According to r2SCAN shifted to the HSE06 gap + SOC, AcBi₂Rb₃Se₆ [C2/m] has a static index of refraction (electronic only) of 2.73, an electronic part of the relative permittivity (εel) of 7.44, a RI at 589 nm of 3.40, a birefringence Δn at long wavelengths of 0.238, a Δn(589 nm) of 0.573 and a lowest photon energy with direct absorption coefficient α_dir ≥ 1 μm⁻¹ of 2.19 eV.

At the r2SCAN+U level, Cr₂KO₄ [P2/m] shows an unscreened Drude plasma frequency ħω_p of 1.38 eV, a minimum unscreened plasma energy over polarizations of 0.21 eV, a lowest bulk plasmon energy of 1.07 eV, a width of the transparency window above the plasmon of 0.00 eV, an absorptance averaged over the solar spectrum in the opaque limit of 85 % and a fraction of daylight transmitted by a 10-nm-thick film of 95 %.

According to r2SCAN, the 119Sn Mössbauer parameters of InSn₃Zr₁₂ [P4/mmm] has an average isomer shift relative to CaSnO₃ or SnO₂ of 1.47 mm/s.

According to r2SCAN, Ba₂CuF₁₄Ti₂ [C2/c] has an on-site magnetic moment m_Cu of 0.74 μB.